At the r2SCAN level, Ag2CaBa2 (space group P4/mbm) shows a L* (CIELAB colour) of 79, a CIE a* of 6, a b* of 11 and a C* (CIELAB color) of 13.
At the r2SCAN level, USbAs (space group P4/nmm) shows a L* (CIELAB colour) of 77, a CIE a* of 0.00, a b* of 3 and a C* (CIELAB color) of 3.
According to r2SCAN, ScZrPdAu (space group F-43m) has a L* (CIELAB colour) of 70, a CIE a* of 11, a b* of 18 and a C* (CIELAB color) of 21.
According to r2SCAN, InCu5Sc12 (space group Immm) has a L* (CIELAB colour) of 78, a CIE a* of 1, a b* of 6 and a C* (CIELAB color) of 6.